When hexagonal WRuN2 (P63/mmc, No. 194) is calculated with PBEsol, the density of states within about 0.2 eV of the Fermi energy is 0.711 states/eV per atom.

When trigonal ordered MoSe0.5Te1.5 (P3m1, No. 156) (+0.8% [0001] uniaxial strain) is calculated with PBE0 (remark: doubtful: the step to a band edge, which was taken from another method's bands, may not hold here), the calculated direct gap Eg,dir is 1.931 eV.

When a sheet of Ta3NbS8 (+1% biaxial strain in its plane) is calculated with PBEsol, the workfunction is 6.0 eV.

When orthorhombic TaHfW2N4 (Pmm2, No. 25) (ordered Pmm2 structure with 67% unlike-atom pairs) is calculated with PET-MAD-S 1.6 (machine-learned potential), the V/N is 11 Å³ per atom.

We ran SCAN on AlS (I4/mcm) (at 2 GPa) (remark: doubtful) and found that its density of states within about 0.2 eV of the Fermi energy is 0.057 states/eV per atom.

We ran PBE on hexagonal VIr3B4 (P63/m, No. 176) and found that its calculated Eg sampled on the k-grid (possibly larger than the full-zone gap, set to 0 when less than 0.1 eV) is 0.00 eV.

We ran PBE+U on orthorhombic RbCoHfF7 (Cmcm, No. 63) and found that its formation energy per atom is -3.4 eV/atom.

We ran revPBE on Nb3V3Fe2 (R3m) and found that its density of states within about 0.2 eV of the Fermi energy is 0.807 states/eV per atom.